Compound & Case & Functional & Remark & ¹⁷O quadrupole coupling C_Q (eQV_zz/h) [MHz] \\
\hline
InGaZnO₄ in a low-density amorphous state at 5.24 g/cm³ & O atom (bonded to 1 In, 1 Ga and 1 Zn at 1.86 to 2.13 Å), melt-quench model no. 8, without defects & HSE06 on r²SCAN geometries & such values missed their lab check; a learned potential made the glass & 3.17 \\